Within GGA-PBEsol, orthorhombic intermetallic Mn2PtGa in Pmmm (+1% strain applied along the [010] axis) is found to have a net magnetic moment μ of 0.00 μB per atom.

Within LDA+U, an atomically thin sheet of titanium vanadium oxide (TiVO4) (-0.8% equibiaxial in-plane strain) is found to have a net magnetic moment μ of 0.17 μB per atom.

Within GGA-PBEsol, tetragonal iron gallium carbide (Fe6Ga2C) in P4/mmm (biaxial ε∥ = -1.2%, (100) plane) is found to have a net magnetic moment μ of 1.12 μB per atom.

cubic intermetallic FeIr3 in Pm-3m was studied in GGA-PBE (remark: not the ground state), where its net magnetic moment μ equals 0.79 μB per atom.

rhombohedral zirconium chromium nitride (ZrCrN2) in R-3m (at 6 GPa) was studied in BLYP, where its net magnetic moment μ equals 0.51 μB per atom.

tetragonal intermetallic CoNi2Al3 in P4/mmm was studied in r²SCAN, where its net magnetic moment μ equals 0.09 μB per atom.

rhombohedral magnesium copper zinc oxide (MgCu2Zn3O6) in R3 (at the lattice parameters of MgCd2Zn3O6) was studied in GGA-PBE, where its net magnetic moment μ equals 0.17 μB per atom.

Li2CuFeO3 in P42/mnm was studied in r²SCAN, where its net magnetic moment μ equals 0.59 μB per atom.